DFT results

When vanadium on the Sb site in stibnite (antimony trisulfide) (on the 4c site with 5 S neighbours at a mean 2.70 Å) is calculated with HSE06, the distance from the V atom to its nearest neighbour, S (charge -1) is 2.42 Å, the displacement of the V atom from the lattice site (charge -1) is 0.25 Å, the distance from the V atom to its nearest neighbour, S (charge -3) is 2.47 Å and the displacement of the V atom from the lattice site (charge -3) is 0.25 Å.